uncovered Cu(111) compared with a SiOCH surrogate, methylated amorphous SiO₂ carrying 2.8 Si-bound CH₃ and 1.4 OH per nm², initial uptake of bis(cyclopentadienyl)ruthenium after the inhibitor (dimethylamino)trimethylsilane (100 Pa; a full layer wherever it stays), precursor pressure of 10 Pa | transition-state theory on r²SCAN+rVV10 (no better than guessing on published processes) (remark: this method missed its lab check on sticking probabilities; first steps on ideal surfaces, not a film's selectivity; one patch of a glass that a learned potential made; the slab may have a lower form; this approach missed its lab check on selectivity; uptake on Cu(111) may be too high) | log10 of the Cu(111)/SiOCH uptake rate ratio at 150 °C 24.3 | log10 of the Cu(111)/SiOCH uptake rate ratio at 250 °C 18.8 | log10 of the Cu(111)/SiOCH uptake rate ratio at 350 °C 15.2